We ran rev-vdW-DF2 on Hf3SSe5 (P3m1) (remark: doubtful: it includes the strain energy of another functional's geometry) and found that its formation enthalpy is -1.43 eV per atom.

When ilmenite-type ZnSiO3 (R-3) (ε_[1-100] = -2.25%, uniaxial) is calculated with HSE06 (remark: without LO-TO splitting), the top zone-centre optical mode is 821 1/cm.